When an Al atom (in C2H6Al; bonded to 2 C, and to 2 S of the surface) of the adsorbed product of the step S-H* + AlMe3 → S-AlMe2* + CH4 on SH/H-terminated Ge(100)-(2×1) (one of each per dimer, all SH on the same side of the dimer row) (coverage 0.78 per nm²) is calculated with HSE06 ΔSCF on r2SCAN+rVV10 geometries (remark: its lab check passed, but had no case like this; its calibration, in a metal, may not carry over; the product may have lower forms), the Al 2p3/2 BE (vs. E_vac of the adsorbate-free surface, one-point calibration to experiment) is 77.76 eV.

We ran HSE06 + transition-state theory with a kT/h prefactor on an O vacancy near the SiO2/polar-Al0.25Ga0.75N interfaces (5.9 Å into the amorphous SiO2 from interface 1, the metal face, (0001), of Al0.25Ga0.75N against SiO2, total charge +1, reaction: among the atoms of Si-H-Si, a step that breaks O-Si and Si-H and forms Ga-O and O-H) (remark: one path at one site in one model; a more direct path may be much lower; may include a change elsewhere in the stack; more than one step, with one saddle converged; not checked against measurements) and found that its log10 of the zero-point-energy-corrected forward reaction frequency in Hz (s⁻¹) at 125 °C is -33.3, its log10 of the zero-point-energy-corrected forward reaction frequency in Hz (s⁻¹) at 400 °C is -14.2, its log10 of the ZPE-corrected reverse rate constant in s⁻¹ at 125 °C is 7.8 and its log10 of the ZPE-corrected reverse rate constant in s⁻¹ at 400 °C is 10.1.

We ran r2SCAN ΔSCF on HSE06 geometries on an O atom (bonded to 1 H at 0.96 Å and 2 Hf at 2.13 to 2.18 Å; bonded to the added H; 2.3 Å into the amorphous HfO2 from the interface) at an O vacancy with added H (charge +1; 1.7 Å into the amorphous HfO2 from the interface) in a stack of HfO2 on (001)-oriented Si (remark: atoms' shifts narrowly missed their lab check; one small model of the interface; atoms move off their sites; the passivant doesn't stay bonded at the defect) and found that its XPS binding-energy shift of O 1s from the same atom's defect-free value is 2.43 eV.

When a Ge atom (bonded to 1 Si at 2.41 Å and 2 Ge at 2.48 to 2.50 Å; 2.0 Å from the defect's centre; 6.1 Å into the Si0.5Ge0.5 from the interface) at a Si vacancy (charge -2; 4.9 Å into the Si0.5Ge0.5 from the interface) in a stack of pseudomorphic Si0.5Ge0.5 on Si(001) is calculated with HSE06 ΔSCF (remark: atoms' shifts narrowly missed their lab check; one small model of the interface), the XPS binding-energy shift of Ge 2p from the same atom's defect-free value is -1.16 eV.

When the aqueous cleavage of the In-O bond of In(OH)2(H2O)-OSn(OH)3 (a cluster model of an oxide of In, Ga, Zn or Sn, such as IGZO or ITO) by water (3 further explicit waters, in pure water, hydrolysis) is calculated with PBE0-D3(BJ)/SMD//B3LYP-D4 (remark: this method missed its lab check; includes the metal's uptake of water; the metal may hold too few waters; forms with a further bridge, which can be much lower, were left out), the Gibbs energy change ΔG for forming the prereaction complex from the separated reactants at 25 °C is -75.7 kJ/mol, the Gibbs energy of activation Δ‡G from separated reactants (indium–oxygen bond cleavage, T = 25 °C) is -33.3 kJ/mol and the free energy of the product complex with respect to the isolated reactants at 25 °C is -58.0 kJ/mol.

We ran r2SCAN on cubic RhSi (No. 198) (B20 structure) and found that its lattice parameter a is 4.682 Å. When it is measured, a = 4.675 Å (FeSi type (B20), X-ray diffraction).

We ran HSE06 on Hf on Zr's site next to Ti on Zr's site in monoclinic ZrO2 (P21/c) (charge -2, spin 1, about C1 symmetry, nucleus: Zr with 7 O at 1.98 to 2.32 Å, 3.93 Å from the atom with the most spin) (remark: hardly checked against measurements for such a metal; the isotropic part is numerically unsure by about 3 MHz; the isotropic part lacks core polarization) and found that its ⁹¹Zr Fermi contact term A_iso is 1.19 MHz.

We ran RPBE on rescaled r2SCAN geometries on ScAl (Pm-3m) (remark: not checked against measurements) and found that its area-normalized bulk ballistic conductance G_bal/A along [010] at 300 K is 0.379 ×10¹⁵ S/m².